Simulation summary

## CuCl(110) surface, ligand transfer Cl* + Zn(CH3)2 → CH3* + ZnCl(CH3), which hands CH3 to a top Cu atom (originally bonded to 3 Cl), 1.60 nm² cell
r²SCAN+rVV10 results
remark: the product has a lower form; the whole slab distorted, so it may not be the real surface
bond length of the newly formed C–Cu bond in the product state: 2.00 Å

## an In vacancy near the interface of amorphous HfO2 on amorphous In2O3, 3.0 Å into the amorphous In2O3 from interface 1
TASK results
remark: one site in one model; a metastable level in HSE06; the glass itself may hold the carrier; includes a wider rearrangement of the stack; a broken-symmetry spin state; the same calculation in HSE06 missed its lab check
ε(+2/+1) − E_VBM, a-In2O3: 0.08 eV

## BaF2(111), reaction Ba(NH3)2* + 2 F* → Ba vacancy + BaF2(NH3)2(g) at a top Ba atom (originally bonded to 7 F), 1.48 nm² cell
ωB97M-V//r²SCAN+rVV10 results
remark: not checked against measurements
etch product desorption energy: 5.68 eV

## H loss from Ni(CH2CHCH2)2* to give Ni(CH2CHCH2)(CH2CCH2)* and H* on the Si-terminated (111) facet of NiSi2 already carrying 7.8 Cl adatoms per nm², 1.15 nm² cell
rev-vdW-DF2 results
remark: this method missed its lab check on clean surfaces' barriers; it may split as it lands; the surface itself rearranges; the layer rearranges into a higher form than its reference, and a lower one may exist
activation barrier relative to the adsorbed reactant: 2.49 eV

## Ga-Zn-O in the amorphous phase (Ga:Zn at. ratio 2:1), Ga atom (neighbours O at 1.82, 1.83, 1.84 and 2.05 Å; nearest metal Ga at 3.01 Å; 2.62 Å from the defect) at an O vacancy (charge +2; the missing O was bonded to 2 Ga and 1 Zn; nearest metals Zn at 1.8 Å, Ga at 2.1 Å, Ga at 2.6 Å, Zn at 3.0 Å and Ga at 3.3 Å)
r²SCAN results
remark: not checked against measurements; a learned potential made the glass; without the cell's charged background, about 0.2 eV higher per unit of positive charge; with the core hole its sign may differ
initial-state chemical shift of the Ga 1s binding energy from its mean in the defect-free film: 0.41 eV
defect-induced initial-state shift in the Ga 1s binding energy of the same atom: 0.56 eV

## tetragonal lead titanate (P4mm, #99), Na-on-Pb substitution
DD-RSH-CAM results
remark: a charge may not be stable; this method missed its lab check
(+/-) transition level above the valence band: 0.06 eV
(+/-) transition level below the conduction band: 3.80 eV

## silicon on the aluminum site near the interface of a-Al2O3 on a-SiO2, 1.7 Å into the amorphous Al2O3 from interface 2, at a site bonded to 4 O
TASK results
remark: one site in one model; a metastable level in HSE06; includes a wider rearrangement of the stack; not converged with the cell's size; the same calculation in HSE06 missed its lab check
ε(+1/0) − E_VBM, a-Al2O3: 4.86 eV

## Zn4SeS3 (P-43m, #215), Zr-on-Zn substitution, an ordered alloy
r²SCAN results
nearest-neighbour Zr–S distance, charge state +1: 2.49 Å
zirconium displacement from the lattice site in the +1 charge state: 0.10 Å
nearest-neighbour Zr–S distance, charge state 0: 2.53 Å
zirconium displacement from the lattice site in the 0 charge state: 0.08 Å

## amorphous In-Ga-Zn-O (In:Ga:Zn = 5:1:6), O atom (bonded to 2 In and 2 Zn; 3.40 Å from the defect) at interstitial H (charge -1; as a hydroxyl; nearest metals Zn at 2.3 Å, In at 2.5 Å, Ga at 2.8 Å, In at 3.0 Å and Zn at 3.2 Å)
r²SCAN results
remark: such values missed their lab check; a learned potential made the glass; it may ionize in a larger cell; metals trap two of the electrons, and in HSE06 such forms are almost never as stable as charge +1; includes a lasting rearrangement of the glass
C_Q(¹⁷O): -3.05 MHz
quadrupolar asymmetry: 0.84

## unmodified AlN (10-10) surface, ordered monolayer of the thiol C12H23F3S (R-SH → RS* + H*, R = 12,12,12-trifluorododecyl, H* on a surface anion), 4.32 molecules per nm², 2 per cell
BEEF-vdW on rev-vdW-DF2 geometries results
remark: this kind of calculation missed its lab check; such changes were mostly too negative
Φ_coated − Φ_uncoated (step in E_vac at zero band bending): 1.53 eV

## In-Ga-O in the amorphous phase (In:Ga at. ratio 1:2), Ga atom (bonded to 5 O; 3.94 Å from the defect) at an O vacancy holding one H (charge +1; as H on metal; the missing O was bonded to 1 In and 2 Ga; nearest metals Ga at 1.9 Å, In at 2.2 Å, Ga at 2.3 Å, Ga at 3.1 Å and Ga at 3.7 Å)
LAK on r²SCAN geometries results
remark: such values missed their lab check; a learned potential made the glass
⁷¹Ga quadrupolar coupling constant C_Q: 16.9 MHz

## B-doped Σ9 (221)[1-10] symmetric tilt grain boundary in bcc W, one solute atom per 0.90 nm²
PBEsol results
remark: only its sign in r2SCAN was checked against measurements
Rice-Wang change in work of separation per solute atom, solute left in its as-cleaved position (negative if embrittling): 2.14 eV

## Ga-Zn-O in the amorphous phase (Ga:Zn at. ratio 1:5), O atom (neighbours Zn at 1.95 Å (which has 4 O), Zn at 1.96 Å (3 O), Zn at 2.00 Å (3 O), Zn at 2.02 Å (4 O); 2.86 Å from the defect) at an O vacancy holding one H (charge 0; as H on metal; the missing O was bonded to 5 Zn; nearest metals Zn at 2.0 Å, Zn at 2.2 Å, Zn at 2.2 Å, Zn at 2.4 Å and Zn at 2.5 Å)
r²SCAN results
remark: not checked against measurements; a learned potential made the glass; it may ionize in a larger cell; this form is never the stable one in HSE06
isotropic ¹⁷O hyperfine constant a_iso: -81.0 MHz
principal value of A(¹⁷O) with the smallest magnitude: -76.0 MHz
¹⁷O hyperfine tensor eigenvalue of second-largest magnitude: -76.0 MHz
largest-magnitude principal value of the ¹⁷O hyperfine tensor: -92.0 MHz

## In-Ga-O in the amorphous phase (In:Ga at. ratio 2:1), O atom (bonded to 1 In and 2 Ga; 3.04 Å from the defect) at an O vacancy holding one H (charge -1; as H on metal; the missing O was bonded to 1 In and 2 Ga; nearest metals Ga at 1.8 Å, Ga at 2.0 Å, In at 2.4 Å, Ga at 2.8 Å and In at 3.1 Å)
r²SCAN results
remark: not checked against measurements; a learned potential made the glass; it may ionize in a larger cell; metals trap two of the electrons, and in HSE06 such forms are almost never as stable as charge +1; without the cell's charged background, about 0.2 eV higher per unit of positive charge; with the core hole its sign may differ
initial-state chemical shift of the O 1s binding energy from its mean in the defect-free film: -0.30 eV
defect-induced initial-state shift in the O 1s binding energy of the same atom: -0.03 eV

## α-SiO2(0001) (quartz) bearing 9.7 geminal Si-OH groups per nm², ordered monolayer of the aminosilane C15H36N2Si (O-H* + R-SiMe2(NMe2) → O-SiMe2R* + HNMe2, R = 11-aminoundecyl)
optB88-vdW on rev-vdW-DF2 geometries results
remark: not checked against measurements; a small difference, which magnifies errors
grafting energy per additional molecule between grafting densities of 1.95 and 2.44 nm⁻² (negative = favourable): -1.4 eV
grafting energy per additional molecule between grafting densities of 2.44 and 3.25 nm⁻² (negative = favourable): -0.8 eV

## diffusion of the pair of substitutional As and a vacancy on Si sites along the Σ11 (113)[1-10] symmetric tilt grain boundary in fluorite CoSi2
RPBE results
remark: not checked against measurements
point-defect segregation energy from bulk CoSi2 (negative if exothermic): -1.55 eV

## scandium trialuminide (Pm-3m, #221), L12 structure, in biaxial tension in (100), equal strains in the plane, free along its normal
RPBE results
remark: not checked against measurements; in r2SCAN an instability sets in before the peak
ideal biaxial strength (first maximum of the true stress): 10.2 GPa
biaxial engineering strain at peak stress: 10 %

## Rh(Me-amd)(CO)2 adsorbed on Rh(111) precovered with 6.4 CH3 per nm², 1.57 nm² cell, Me-amd: N,N'-dimethylacetamidinate
r²SCAN+rVV10//rev-vdW-DF2 results
remark: the same calculation in rev-vdW-DF2 missed its lab check on clean surfaces; the slab's lower magnetic state isn't used
adsorption energy E_ads (negative = bound): -2.98 eV

## corundum (alumina), interstitial Cu, charge +2, 1 unpaired electron, no free-carrier scattering, 1e20 defects/cm³, 300 K, relaxation-time approximation
r²SCAN + T-matrix and Boltzmann transport results
remark: this method missed its lab check on dopants that give free carriers; the defect's scattering is probably a little low; leaves out scattering by the defect's spin or reorientation
phonon frequency at 50% cumulative lattice thermal conductivity: 5.3 THz
phonon mean free path at 50% cumulative thermal conductivity: 29 nm

## amorphous In-Ga-Zn-O (In:Ga:Zn = 1:3:6), O atom (bonded to 4 Zn; 3.01 Å from the defect) at an O vacancy (charge +2; the missing O was bonded to 1 Ga and 2 Zn; nearest metals Zn at 2.3 Å, Zn at 2.4 Å, Ga at 2.5 Å, Zn at 2.9 Å and Ga at 3.0 Å)
LAK on r²SCAN geometries results
remark: such values missed their lab check; a learned potential made the glass
C_Q(¹⁷O): 1.98 MHz

## wurtzite gallium nitride, Ca–vacancy complex (Ca_Ga–V_N), charge +1, spin 1/2, about Cs symmetry, nucleus: Ga with 4 N at 1.92 to 1.98 Å, 3.02 Å from the atom with the most spin, mean of 2 alike
r²SCAN on HSE06 geometries results
nuclear quadrupole coupling constant (NQCC) of gallium-69: 12.0 MHz
Voronoi spin population of the atom: 0.005 electrons

## V_O with added N near the a-SiO2/a-InGaZnO4 interface, 6.3 Å into the amorphous InGaZnO4 from interface 2
r²SCAN results
remark: one site in one model; an unsure charge correction; a lower structure may be missing; includes a wider rearrangement of the stack; not checked against measurements
energy required to remove the N atom to a free neutral atom at fixed defect charge +2: 2.29 eV

## Cl-doped amorphous Ga-Zn-O (one Cl_O, Ga:Zn = 1:2), mean over sites
HISS results
remark: a learned potential made the glass; not checked against measurements
V_O filling energy per ½Cl2 (charge 0 vacant, +1 occupied, εF at the CBM, negative if energy is released): -1.59 eV
V_O filling energy per ½Cl2 (charge +2 vacant, +1 occupied, εF at the CBM, negative if energy is released): -3.15 eV

## 3C-SiC (F-43m), C on Si's site next to O on C's site, 3C polytype, charge +1, spin 1/2, about C3v symmetry, nucleus: Si with 4 C at 1.87 to 1.94 Å, 3.05 Å from the atom with the most spin, mean of 6 alike
PBEsol on HSE06 geometries results
Voronoi spin population of the atom: 0.018 electrons

## HfSiO4 (I41/amd), F on O's site next to Y on Hf's site, charge +1, spin 1/2, about Cs symmetry, nucleus: O with 1 Si at 1.69 Å, 1 Hf at 2.27 Å and 1 Y at 2.45 Å, with the most spin
PBEsol on HSE06 geometries results
isotropic hyperfine interaction with the oxygen-17 nucleus: -12.6 MHz
¹⁷O anisotropic HFCC A_aniso (A∥ = A_iso + 2A_aniso): -48.6 MHz
quadrupolar coupling constant χ of oxygen-17: -3.66 MHz
Voronoi spin population of the atom: 0.329 electrons

## beta-Si3N4 (P63/m), Hf on Si's site next to interstitial O, charge 0, atom: N with 1 O at 1.49 Å, 2 Si at 1.76 Å and 1 Hf at 2.15 Å, 1.5 Å from the defect
HSE06 ΔSCF on r²SCAN geometries results
remark: such values missed their lab check
N 1s core-level shift relative to the same site in the perfect crystal: 1.98 eV
N 1s XPS chemical shift vs. the mean of all nitrogen sites in the defect-free crystal: 2.08 eV

## amorphous MgSiO3 with one added Ni atom, charge +2, Fermi level at mid-gap, mean over cells' lowest sites
DD-PBE0 on r²SCAN geometries results
remark: not checked against measurements; a learned potential made the glass; the glass settled further in some cells
dissolution energy with respect to a free Ni atom: -3.35 eV

## magnesium oxide (Fm-3m, #225), Ga–N complex (Ga_Mg–N_O), in its lowest form at each charge
HSE06 results
remark: the pair may not be bound; not checked against measurements
(2+/+) double donor level above the valence band: 0.38 eV
rate of change with pressure of ET − EV for the (+2/+1) level: -21 meV/GPa
pressure coefficient of the energy separation from the (+2/+1) level up to the CBM: 85 meV/GPa

## monoclinic HfO2 (P21/c), interstitial Rh, charge +2, spin 1/2, about Ci symmetry, nucleus: O with 1 Rh at 2.00 Å and 3 Hf at 2.13 to 2.21 Å, 2.0 Å from the atom with the most spin, mean of 2 alike
r²SCAN on HSE06 geometries results
quadrupolar coupling constant χ of oxygen-17: -4.60 MHz
Voronoi spin population of the atom: 0.012 electrons

## osmium monosilicide (Pm-3m, #221), free-standing [110] nanowire (d = 0.56 nm), 8 atoms per repeat, as Os4Si4
r²SCAN results
fraction of bulk bonds broken in the ideal cut (bond cutoff 3.05 Å): 46 %
fraction of undercoordinated atoms in the ideal bulk-cut structure: 100 %

## aqueous oxidation of the Si-Sb bond of SiH2(OH)-SbH2 (a cluster model of antimony-doped silicon) by HO2⁻, 3 further explicit waters, etchant at 1 mol/L, multistep oxidation
ωB97M-V/SMD//B3LYP-D4 results
remark: this method missed its lab check; the change with temperature is unreliable
maximum Gibbs energy rise from the reactants or any on- or off-path minimum to a later transition state at 80 °C: 54.3 kJ/mol
lg(k/s⁻¹) per bond from Eyring theory at 80 °C and c(etchant) = 1 mol/L: 4.8

## Mo3Al (Pm-3n)
r²SCAN results
average Bader charge of Mo: -0.39 e
average Bader charge of Al: 1.18 e